Simulation summary

Task: estimate the CCSD(T)//ωB97X-D3(BJ) result for the gas-phase dissociative ionization e⁻ + HfCl2I → HfCl2 + I⁺ + 2 e⁻ (remark: not checked against measurements; includes a large, rough spin-orbit shift; spin-contaminated).
Answer: thermochemical threshold energy at 0 K 13.81 eV